Calculated properties

Q: What does DFT-r2SCAN give for Nd3Ir (Pnma)?
A: The mean Bader charge (Nd) is 0.81 e and the mean Bader charge (Ir) is -2.42 e.

Task: estimate the r2SCAN+rVV10 result for RbNa2LaBr6 (R3).
Answer: electron density of states mass 44 m_e, effective density of conduction states at 300 K 7.3e+21 per cm³, distance to the next conduction band 0.04 eV, hole mass 7.5 m_e, hole density of states mass 15 m_e and effective density of valence states at 300 K 1.5e+21 per cm³

Task: estimate the DFT-r2SCAN result for Hf3Si (Pm-3n).
Answer: elastic constant (C11) 244 GPa, elastic constant (C12) 62.1 GPa and elastic constant (C44) 43.1 GPa

Task: estimate the DFT-r2SCAN result for CaIrCuGe2 (I-4m2).
Answer: interband ε2 (3 eV) 9.1 and interband ε2 (5 eV) 6.8

Q: What does DFT-HSE06 give for Sr2BiSbO6 (C2/m)?
A: The computed band gap is 3.16 eV.

Q: What does DFT-HSE06 give for TlYVCl6 (P-31c)?
A: The computed least direct gap is 4.01 eV and the computed band gap with spin-orbit coupling is 3.74 eV.

Q: What does r2SCAN+rVV10 give for La7TcBr12 (R-3)?
A: The field gradient Vzz (Tc) is 2.02 ×10²¹ V/m², the field gradient's asymmetry (Tc) is 0.11, the quadrupole coupling size (Tc) is 6.30 MHz and the highest NQR line (Tc) is 1.05 MHz.

Q: What does r2SCAN+rVV10 give for HfTeS (C2/m)?
A: The interband ε2 (0.5 eV) is 7.4, the interband ε2 (0.75 eV) is 5.6, the interband ε2 (1 eV) is 2.9, the interband ε2 (1.25 eV) is 3.6, the interband ε2 (1.5 eV) is 4.6 and the interband ε2 (2 eV) is 9.8.

Task: estimate the DFT-r2SCAN result for cobalt arsenic sulfide (Pca21).
Answer: electron density of states mass 4.6 m_e, effective density of conduction states at 300 K 2.4e+20 per cm³, distance to the next conduction band 0.02 eV, hole mass 0.63 m_e, hole density of states mass 2.4 m_e and effective density of valence states at 300 K 9.2e+19 per cm³

Task: estimate the DFT-r2SCAN result for AcRuSbO (P4/nmm).
Answer: energy of formation -1.88 eV per atom

Q: What does r2SCAN+U give for MnCr2F8 (I-42m)?
A: The mean spins with what they induce (Mn) is 5 μB and the mean spins with what they induce (Cr) is 3 μB.

Task: estimate the r2SCAN+rVV10 result for Y3ZrSb4 (Cmmm).
Answer: electrons per atom (filled shells, Y 4d) 2.1, electrons per atom (filled shells, Zr 4d) 2.9, band centre from the Fermi level (filled shells, Zr 4d) -2.73 eV, electrons per atom (filled shells, Sb 5s) 1.5, band centre from the Fermi level (filled shells, Sb 5s) -9.71 eV and electrons per atom (filled shells, Sb 5p) 3.9